Computed values

HSE gives V5S8 (#12) a calculated direct band gap of 0.81 eV.
r²SCAN predicts that Be3P2 (P42/mcm) has a calculated direct band gap of 0.61 eV.
HSE gives RhCoMgS4 (#74) a calculated direct band gap of 2.18 eV and a calculated band gap with SOC of 2.03 eV.
HSE predicts that In2Ba5Se6 (#166) has a calculated direct band gap of 1.95 eV.